DFT results

Within optB88-vdW//r²SCAN+rVV10, the reaction HfCl4 → HfCl3* + Cl* at a full inhibitor layer of p-toluidine (bound by toluidine → C7H8N* + ½ H2; 1.9 per nm²), less one molecule per cell, on clean Ru(0001) (lateral cell area: 1.57 nm²) (remark: not checked against measurements) is found to have a transition-state energy relative to the separated reactants of -2.61 eV, an activation barrier relative to the adsorbed state of 0.04 eV, a ΔE$_{TS}$ = E$_{TS}$(with inhibitor) − E$_{TS}$(without inhibitor), best site on each surface of -0.36 eV and a ΔE$_{rxn}$ (separated reactants → adsorbed products) of -2.98 eV.
Within rev-vdW-DF2//r²SCAN+rVV10, the reaction [C6H5N]H* + Ru(EtCp)2 → [C6H5N]Ru(EtCp)* + EtCpH (Ru(EtCp)2 = bis(ethylcyclopentadienyl)ruthenium) at a full inhibitor layer of aniline (bound by aniline + OH* → C6H6N* + H2O; 4.6 per nm²) on OH-covered m-HfO$_2$($\bar{1}$11) (terminal hydroxyls: 2.3 nm⁻², bridging hydroxyls: 2.3 nm⁻²) (lateral cell area: 1.31 nm²) (remark: not checked against measurements; from a constrained structure, not a true saddle) is found to have a transition-state energy relative to the separated reactants of 10.04 eV and an activation barrier relative to the adsorbed state of 10.59 eV.
The reaction [C2H3O2]* + Mo(CO)6 → [C2H3O2]Mo(CO)5* + CO at a full inhibitor layer of acetic acid (bound by AcOH → C2H3O2* + ½ H2; 5.6 per nm²), less one molecule per cell, on bare TiN(100) surface (lateral cell area: 1.78 nm²) was studied in optB88-vdW//r²SCAN+rVV10 (remark: not checked against measurements), where its transition-state energy relative to the separated reactants equals 0.36 eV and its activation barrier relative to the adsorbed state equals 1.44 eV.
Within optB88-vdW//r²SCAN+rVV10, the reaction O-H* + Mo(MeCp)(CO)2(NO) → O-Mo(CO)2(NO)* + MeCpH (Mo(MeCp)(CO)2(NO) = dicarbonyl(methylcyclopentadienyl)(nitrosyl)molybdenum) at a full inhibitor layer of acetic acid (bound by AcOH + OH* → C2H3O2* + H2O; 3.4 per nm²) on amorphous SiO2 with 4.1 OH per nm² (1.45 nm² cell) (remark: not checked against measurements; one patch of a glass that a learned potential made; the slab has a lower form) is found to have a transition-state energy relative to the separated reactants of 1.55 eV, an activation barrier relative to the adsorbed state of 2.51 eV, a ΔE$_{TS}$ = E$_{TS}$(with inhibitor) − E$_{TS}$(without inhibitor), best site on each surface of 1.13 eV, a ΔE$_{rxn}$ (separated reactants → adsorbed products) of 0.08 eV and an energy of the separated products relative to the separated reactants of 0.78 eV.
Within optB88-vdW//r²SCAN+rVV10, the reaction RuO4 → RuO4* (between the inhibitors) at a full inhibitor layer of octylphosphonic acid (bound by OctPO3H2 → PC8H18O3* + ½ H2; 5.4 per nm²), less one molecule per cell, on clean Cu(111) (lateral cell area: 1.48 nm²) (remark: not checked against measurements; the inhibitors move aside, over an unknown barrier; the reference layer relaxed to a lower form; the top may be a constrained point on the way into the layer) is found to have a transition-state energy relative to the separated reactants of -0.15 eV and an activation barrier relative to the adsorbed state of 0.43 eV.
Within r²SCAN+rVV10, the reaction Hf(NMe2)4 → C8H23HfN4* + H* (by C-H scission, on the surface's metal atoms; Hf(NMe2)4 = tetrakis(dimethylamido)hafnium) at a full inhibitor layer of aniline (bound by aniline → C6H6N* + ½ H2; 3.5 per nm²), less one molecule per cell, on W(110), with half a layer of O in threefold hollows (2×1) (1.70 nm² cell) (remark: not checked against measurements) is found to have a transition-state energy relative to the separated reactants of -0.73 eV, an activation barrier relative to the adsorbed state of 0.41 eV and a ΔE$_{TS}$ = E$_{TS}$(with inhibitor) − E$_{TS}$(without inhibitor), best site on each surface of 1.67 eV.